DFT results

compound	space group	system	functional	remark	result
MgZn3S2Te2	C2	-	DFT-PBEsol	-	ε∞ (isotropic average) 7.003; mean long-wavelength refractive index 2.646
YTiAu2Ge2	No. 156	-	hybrid DFT (HSE06)	-	density of states N(E) averaged over approximately EF ± 0.2 eV 0.209 states/eV per atom; DOS spin polarization near EF 71.97 %; largest local magnetic moment (spin contribution) 0.988 μB
SrCaRh2Sn2	No. 74	-	AM05	-	density of states N(E) averaged over approximately EF ± 0.4 eV 0.707 states/eV per atom
β-molybdenum monoboride	-	-0.8% equibiaxial strain in (001)	MACE-MPA-0 (machine-learned potential)	without LO-TO splitting	highest optical phonon frequency at Γ 669 cm-1
CaYPt2	No. 123	-	DFT (r2SCAN)	-	density of states N(E) averaged over approximately EF ± 0.2 eV 0.411 states/eV per atom; average Fermi velocity 7.285 10⁵ m/s
FePTe	No. 14	-	DFT-PBEsol	-	E_form -0.48 eV/atom
RbScC2O6	No. 148	-	SevenNet-0 (machine-learned potential)	-	E_form -2.17 eV/atom
Cu2SiO4	No. 122	-	hybrid DFT (HSE06)	doubtful	calculated Eg 2.50 eV